Calculated properties

With r2SCAN+U, we obtain for ZrMnF6 (space group R-3, rhombohedral) a bulk modulus B of 7 GPa.

Calculations on Zn3CaBa (space group Cmcm, orthorhombic) with r²SCAN yield a bulk modulus B of 32 GPa.

Calculations on wurtz-kesterite SnCoLi2S4 with r²SCAN yield a bulk modulus B of 42 GPa.

Calculations on Ti2Si3 (space group Fmmm, orthorhombic) with r²SCAN yield a bulk modulus B of 138 GPa.

With r²SCAN, we obtain for AlZn2Au4Cu (space group R-3m, rhombohedral) a bulk modulus B of 141 GPa.

Calculations on Pd7MnCa2P3 (space group I-4m2, tetragonal) with r²SCAN yield a bulk modulus B of 128 GPa.

With r²SCAN, we obtain for NaAlSe2O8 (space group C2/m, monoclinic) a bulk modulus B of 47 GPa.

With r2SCAN+rVV10, we obtain for Ca2Ba2Sb2F (space group I4/mmm, tetragonal) a bulk modulus B of 40 GPa.